Q: What does PBE0-D3(BJ)//ωB97X-D3(BJ) give for the gas-phase ion-pair formation e⁻ + SiMe(OSiH3) → Si(OSiH3)⁺ + CH3⁻ + e⁻ (remark: not checked against measurements)?
A: The thermochemical threshold E$_{th}$(0 K) is 9.51 eV.

Q: What does ωB97M-V/SMD//B3LYP-D4 give for HF-induced Si–H bond breaking in the SiGe model cluster Si(GeH$_3$)$_2$(SiH$_3$)–H in water (3 further explicit waters, etchant at 1 mol/L, associative path) (remark: this method missed its lab check)?
A: The ΔG$_{RC}$ relative to isolated reactants (T = 25 °C) is 26.2 kJ mol⁻¹, the free energy ΔG of the reaction intermediate referenced to infinitely separated reactants (adduct, 25 °C) is 84.3 kJ mol⁻¹, the relative Gibbs energy of TS2 (Si-H cleavage and H transfer, 25 °C, separated reactants = 0) is 89.5 kJ mol⁻¹ and the ΔG of the product complex vs. separated reactants (25 °C) is -28.9 kJ mol⁻¹.

Q: What does HSE06 ΔSCF on r²SCAN+rVV10 geometries give for a Cl atom (bonded to Hf; one of 4 alike) of intact adsorbed HfCl4 on AlN(10$\bar{1}$0) slab with each top Al terminated by a single NH$_2$ and each top N by a single H (coverage 1.08 per nm²) (remark: not checked against measurements)?
A: The Cl 2p3/2 core-level shift with respect to Hf-bound Cl in gaseous HfCl$_4$ is -3.68 eV.

Task: estimate the HSE06-D3//r²SCAN+rVV10 result for Si2Cl6 adsorbed on hydroxylated rutile SnO2(110), with 4.7 terminal OH and 4.7 bridging OH per nm² (coverage 0.78 per nm², intact) (remark: not checked against measurements; depends on the slab's thickness; at best metastable, as a reacted form is lower in r2SCAN+rVV10).
Answer: E$_{ad}$ (negative values indicate attraction to the surface) -0.75 eV

Q: What does r²SCAN give for a Ga atom (bonded to 4 O; 3.96 Å from the defect) at interstitial H (charge -1; as a hydroxyl; nearest metals Zn at 2.5 Å, Ga at 2.8 Å, In at 2.9 Å, Zn at 3.0 Å and Ga at 3.1 Å) in amorphous InGaZnO4 (cooled at 270 K/ps) (remark: not checked against measurements; a learned potential made the glass; metals trap two of the electrons, and in HSE06 such forms are almost never as stable as charge +1; includes a lasting rearrangement of the glass; without the cell's charged background, about 0.2 eV higher per unit of positive charge; with the core hole its sign may differ)?
A: The initial-state Ga 1s core-level binding energy shift relative to the Ga average in the defect-free film is -0.42 eV and the initial-state gallium 1s core-electron binding energy minus that of the same atom without the defect is -0.20 eV.

Q: What does transition-state theory on rev-vdW-DF2//r²SCAN+rVV10 give for (cyclopentadienyl)tris(dimethylamido)hafnium adsorbed on a full inhibitor layer of 1,2,4-triazole (bound by triazole → C2H3N3*; 3.8 per nm²) on bare Ru(0001) (1.57 nm² cell) (remark: not checked against measurements; with estimated vibrations)?
A: The Arrhenius activation energy of molecular desorption at 250 °C is 0.65 eV, the log10 k$_{des}$ (k$_{des}$ in s⁻¹) for desorption of the intact molecule at 150 °C is 11.4 and the log10 k$_{des}$ (k$_{des}$ in s⁻¹) for desorption of the intact molecule at 250 °C is 12.9.

Q: What does transition-state theory on rev-vdW-DF2//r²SCAN+rVV10 give for the reaction [C5H4N]* + HfCp(NMe2)3 → NMe2* + [C5H4N]Hf(C5H5)(NMe2)2* (HfCp(NMe2)3 = (cyclopentadienyl)tris(dimethylamido)hafnium) at a full inhibitor layer of pyridine (bound by pyridine → C5H4N* + ½ H2; 4.7 per nm²) on bare (111) face of copper (1.48 nm² cell, gas at 10 Pa) (remark: not checked against measurements; from a constrained structure, not a true saddle; with estimated vibrations)?
A: The log10 k$_{fwd}$ (k$_{fwd}$ in s⁻¹, adsorbed reactant) at 250 °C is -41.0.

Q: What does ωB97M-V//r²SCAN+rVV10 give for the reaction Hf(CH3COO)3* + CH3COOH(g) → Hf(CH3COO)4* + H* (on O) at a top Hf atom (originally bonded to 5 O) on bare amorphous HfO2 (1.19 nm² cell) (remark: not checked against measurements; a state may be metastable; crowded by its periodic images; one patch of a glass that a learned potential made)?
A: The reaction energy of the ligand uptake step is -1.14 eV.

Task: estimate the scalar-relativistic MP2 result for a two-atom system of uncharged Nb and Cs in free space (lowest electronic state found, head-on collision, by centre-of-mass energy) (remark: not checked against measurements).
Answer: internuclear separation at closest approach for E = 30 eV 1.570 angstrom, internuclear separation at closest approach for E = 100 eV 1.265 angstrom, internuclear separation at closest approach for E = 300 eV 0.981 angstrom, internuclear separation at closest approach for E = 1000 eV 0.712 angstrom and internuclear separation at closest approach for E = 3000 eV 0.510 angstrom

Q: What does HSE give for a near-interface N dangling bond with mixed back bonds (two Ga, one Al) for Si$_3$N$_4$ on polar-oriented Al$_{0.25}$Ga$_{0.75}$N (1.1 Å into the Al0.25Ga0.75N from interface 2, the N face, (000-1), of Al0.25Ga0.75N against Si3N4) (remark: one site in one model; this method failed its lab check on Si and SiC)?
A: The ε(0/-1) − E$_{VBM}$, Al$_{0.25}$Ga$_{0.75}$N is 1.52 eV, the trap depth below the Al$_{0.25}$Ga$_{0.75}$N conduction band edge, 0/-1 transition is 2.20 eV, the (0/-1) charge transition level above the VBM of amorphous Si$_3$N$_4$ is 1.04 eV and the conduction band minimum of amorphous Si$_3$N$_4$ minus the (0/-1) charge transition level is 3.40 eV.

Task: estimate the scalar-relativistic r²SCAN result for an isolated pair of neutral Co and Rb atoms (lowest electronic state found, spin-unrestricted).
Answer: ⟨S**2⟩ at r = 0.6 Å 0.27, ⟨S**2⟩ at r = 0.7 Å 2.00, ⟨S**2⟩ at r = 0.8 Å 0.00, ⟨S**2⟩ at r = 0.9 Å 0.00, ⟨S**2⟩ at r = 1 Å 0.00 and ⟨S**2⟩ at r = 1.1 Å 0.00

Task: estimate the r²SCAN+rVV10 result for a single W adatom on Si(111), with one Cl on each top Si atom (remark: may depend on the cell and k-mesh).
Answer: nearest-neighbor Si distance at the saddle point of the minimum-barrier hop 2.30 angstrom, Δz from the clean surface's topmost atom, at the saddle point of the hop with the lowest activation energy -1.12 angstrom and absolute Hirshfeld spin moment of the adatom at the saddle point of the easiest hop 1.81 μB

Q: What does r²SCAN give for Ni_ad on Al/Ni-terminated NiAl(211) (CsCl prototype) (ideal cut) (remark: this method missed its lab check on pure metals' adatoms; its lowest form is Ni on Al's site plus Al adatom; uses lower magnetic states in which it wasn't relaxed)?
A: The ΔE$_{mig}$ (⊥ [01$\bar{1}$], relative to lowest metastable state on path) is 0.48 eV.

Task: estimate the ωB97M-V//r²SCAN+rVV10 result for H$_2$S(ads) on bare monoclinic-phase ZrO$_2$(001) (coverage 0.93 per nm², reacted: split into SH (on Zr) and H (on O), 1 S-H bond opened) (remark: not checked against measurements; the surface is metastable, as it has a lower form; other products may be lower).
Answer: reactive adsorption energy from the gas (negative if exothermic) -2.57 eV

Q: What does HSE06 on r²SCAN geometries give for the I2-type BSF on (0001) in GaN (P6$_3$mc, no. 186) (under 3% compressive strain along the plane's normal, counting the work against that constant stress)?
A: The fault-induced potential step ΔV (electron potential energy), crossing towards the cation face is -0.291 eV.

Q: What does ωB97M-V/SMD//B3LYP-D4 give for the Si–H bond-breaking reaction of the model silicon cluster SiH(SiH$_3$)$_2$-H with OH⁻ in water (4 further explicit waters, etchant at 1 mol/L, associative path) (remark: this method missed its lab check; in ωB97M-V/SMD it lies below a neighboring minimum, so is no barrier from that side)?
A: The free energy of the H-transfer transition state TS3 relative to the isolated reactants at 25 °C is 54.7 kJ mol⁻¹.

Task: estimate the a collision-limit estimate on r²SCAN-D4//PBE0-D3(BJ) result for the gas-phase reaction SbMe2(SiH3) → SbMe2 + SiH3 (remark: not checked against measurements).
Answer: common logarithm of an upper bound on the high-pressure-limit rate constant in s⁻¹ at 200 °C -7.1, common logarithm of an upper bound on the high-pressure-limit rate constant in s⁻¹ at 300 °C -2.7 and common logarithm of an upper bound on the high-pressure-limit rate constant in s⁻¹ at 400 °C 0.3

Task: estimate the CCSD(T)//PBE0-D3(BJ) result for the gas-phase reaction PCl2(SH) → PCl2 + SH (remark: not checked against measurements).
Answer: BDE at 298 K 253.4 kJ mol⁻¹

Task: estimate the r²SCAN result for a Ga atom (bonded to 4 O; 3.48 Å from the defect) at an O vacancy (charge 0; the missing O was bonded to 3 In; nearest metals In at 1.7 Å, In at 1.9 Å, In at 2.6 Å, Ga at 3.4 Å and Ga at 3.5 Å) in a-InGaO (In:Ga = 1:1) (remark: not checked against measurements; a learned potential made the glass; with the core hole its sign may differ).
Answer: initial-state Ga 1s core-level binding energy shift relative to the Ga average in the defect-free film -0.01 eV and initial-state gallium 1s core-electron binding energy minus that of the same atom without the defect 0.17 eV

Task: estimate the HSE result for a substitutional antimony impurity at the nitrogen site in β-Si$_3$N$_4$ (charge +1, spin 1/2, on the N site with 3 Si at a mean 1.74 Å, about Cs symmetry, nucleus: N with 3 Si at 1.75 to 1.76 Å, 2.69 Å from the atom with the most spin, mean of 2 alike) (remark: this charge is never the stable one).
Answer: PAW-sphere p spin population of the atom 0.080 electrons

Q: What does detailed balance with unit sticking on rev-vdW-DF2 give for N$_2$O adsorbed on the Ni(111) surface (remark: this method missed its lab check on binding energies)?
A: The log10 k$_{des}$(200 °C) in s⁻¹ is 10.2, the log10 k$_{des}$(300 °C) in s⁻¹ is 11.3 and the log10 k$_{des}$(400 °C) in s⁻¹ is 12.0.

Task: estimate the r²SCAN+rVV10//rev-vdW-DF2 result for the reaction Rh(EtCp)(chd)(g) + 2 HCHO(g) → Rh(s) + C6H6(g) + 7/2 C2H2(g) + 2 CO(g) + 4 H2(g) (chd: 1,3-cyclohexadiene) (remark: this method missed its lab check, putting depositions too far uphill).
Answer: electronic energy change of the reaction, ΔE 9.98 eV, ΔG$_{rxn}$ (200 °C, each gas at 1 bar) 3.66 eV, ΔG$_{rxn}$ (300 °C, each gas at 1 bar) 2.57 eV and ΔG$_{rxn}$ (400 °C, each gas at 1 bar) 1.48 eV

Task: estimate the r²SCAN+rVV10 result for wurtzite AlN with Mg on 16.7% of the cation sites and Hf on 16.7% of the cation sites ((0001) film at +1% biaxial strain, one quasi-random Al32Mg8Hf8N48 cell, single domain) (remark: this method missed its lab check).
Answer: out-of-plane d$_{33}$,f of a substrate-clamped film 13.26 pm/V

Task: estimate the HSE06 on r²SCAN geometries result for a Ga atom (neighbours O at 1.86, 1.87, 2.00 and 2.09 Å; nearest metal Ga at 3.01 Å; 1.81 Å from the defect) with the most spin in its sphere at an O vacancy (charge +1; the missing O was bonded to 3 Ga; nearest metals Ga at 1.8 Å, Ga at 2.0 Å, Ga at 2.2 Å, Ga at 3.1 Å and Zn at 3.1 Å) in non-crystalline In–Ga–Zn oxide with [In]:[Ga]:[Zn] = 1:4:1 (remark: a learned potential made the glass; it may ionize in a larger cell; this form is never the stable one in HSE06).
Answer: s-channel spin population in the atom's projector augmented-wave sphere 0.123 electrons, atomic p spin population (PAW sphere) 0.081 electrons and atomic d spin population ρ$_d$ within the PAW radius 0.006 electrons

Task: estimate the HSE06 on r²SCAN geometries result for an O atom (neighbours Zn at 1.93 Å (which has 3 O), Zn at 1.95 Å (4 O), Zn at 2.00 Å (4 O), Zn at 2.00 Å (5 O); 2.51 Å from the defect) at interstitial H (charge 0; as H on metal; nearest metals Zn at 1.7 Å, Zn at 1.7 Å, Ga at 2.8 Å, Zn at 2.8 Å and Zn at 3.1 Å) in non-crystalline In–Ga–Zn oxide with [In]:[Ga]:[Zn] = 1:3:6 (remark: a learned potential made the glass; the structure isn't a minimum in HSE06; this form is never the stable one in HSE06).
Answer: s-channel spin population in the atom's projector augmented-wave sphere 0.004 electrons and atomic p spin population (PAW sphere) 0.095 electrons

Task: estimate the rev-vdW-DF2//r²SCAN+rVV10 result for the reaction In* + F* + HCl(g) → InCl* + HF(g) at a top In atom (originally bonded to 6 F) on InF3(01-12) (1.17 nm² cell) (remark: not checked against measurements).
Answer: reaction energy of the ligand uptake step -0.35 eV

Q: What does PBE0-D3(BJ)//ωB97X-D3(BJ) give for the gas-phase dissociation In(dmae) → In + dmae (dmae: 2-dimethylaminoethoxo) (remark: not checked against measurements)?
A: The bond cleavage energy at 0 K is 3.58 eV.

Q: What does RPBE//rev-vdW-DF2 give for WO$_2$ adsorbed on the W(110) surface (remark: the same calculation in rev-vdW-DF2 missed its lab check)?
A: The adsorption energy, with more negative values meaning stronger binding is -5.34 eV and the E$_f$ [reference phases: W(s), H$_2$O(g), H$_2$(g)] is -1.56 eV.

Q: What does HSE06 on r²SCAN geometries give for an O atom (bonded to 3 Ga at 1.82 to 1.89 Å) in a-InGaO (In:Ga = 1:2) (defect-free, quenched sample 1) (remark: such values missed their lab check; a learned potential made the glass)?
A: The electric quadrupole coupling constant C_Q of the O-17 nucleus is 5.14 MHz.

Task: estimate the r²SCAN+rVV10 result for an isolated slab of 12 cation layers cleaved from bulk α-Al$_2$O$_3$ (corundum, R$\bar{3}$c) along the (10$\bar{1}$0) plane (indexed on a 4.8 × 4.8 × 13.0 Å cell, with 9 H2O taken up on each face per 62 Å² cell) (remark: not checked against measurements).
Answer: average Bader charge per cation in cation layer 1 from each surface, both sides averaged 2.52 e, average Bader charge per cation in cation layer 2 from each surface, both sides averaged 2.52 e, average Bader charge per cation in cation layer 3 from each surface, both sides averaged 2.52 e, average Bader charge per cation in cation layer 4 from each surface, both sides averaged 2.52 e, average Bader charge per cation in cation layer 5 from each surface, both sides averaged 2.52 e and average Bader charge per cation in cation layer 6 from each surface, both sides averaged 2.52 e

Q: What does transition-state theory on HSE06-D3(BJ)//r²SCAN+rVV10 give for the reaction O-[C4H12NSi]* + HfI4 → O-HfI3* + [C4H12NSi]I at a full inhibitor layer of bis(dimethylamino)dimethylsilane (bound by SiMe2(NMe2)2 + H* → SiC4H12N* + C2H7N; 2.1 per nm²), less one molecule per cell, on a-SiO$_2$ slab with 4.1 surface OH per nm² (1.45 nm² cell, gas at 10 Pa) (remark: not checked against measurements; one patch of a glass that a learned potential made; the reference layer relaxed to a lower form; the slab has a lower form; with estimated vibrations)?
A: The log₁₀ of the net reaction rate per surface site (s⁻¹) at 150 °C, side reactions ignored is -8.9, the log₁₀ of the net reaction rate per surface site (s⁻¹) at 250 °C, side reactions ignored is -7.4 and the log₁₀ of the net reaction rate per surface site (s⁻¹) at 350 °C, side reactions ignored is -6.5.

Task: estimate the B2GP-PLYP-D3(BJ)//ωB97X-D3(BJ) result for the gas-phase dissociative ionization e⁻ + SiMe2Cl2 → SiMe2Cl⁺ + Cl + 2 e⁻ (remark: not checked against measurements).
Answer: thermochemical threshold E$_{th}$(0 K) 11.54 eV